formula  space group  method  result
La$_2$PdPt$_4$Zn$_3$  No. 115  r2SCAN  interband ε$_2$ at 3 eV 14; interband ε$_2$ at 5 eV 7.2
Ca3Ni4Ge4  I-43m  r2SCAN  interband ε$_2$ at 0.5 eV 42; interband ε$_2$ at 0.75 eV 21; interband ε$_2$ at 1 eV 18; interband ε$_2$ at 1.25 eV 19; interband ε$_2$ at 1.5 eV 32; interband ε$_2$ at 2 eV 17
Cs2Ag2Br5  P4/mmm  r2SCAN+rVV10  interband ε$_2$ at 0.5 eV 9.0; interband ε$_2$ at 0.75 eV 1.7; interband ε$_2$ at 1 eV 0.65; interband ε$_2$ at 1.25 eV 1.7; interband ε$_2$ at 1.5 eV 1.2; interband ε$_2$ at 2 eV 0.63
La$_2$Au$_3$Sb  No. 25  r2SCAN  interband ε$_2$ at 0.5 eV 41; interband ε$_2$ at 0.75 eV 31; interband ε$_2$ at 1 eV 26; interband ε$_2$ at 1.25 eV 16; interband ε$_2$ at 1.5 eV 15; interband ε$_2$ at 2 eV 16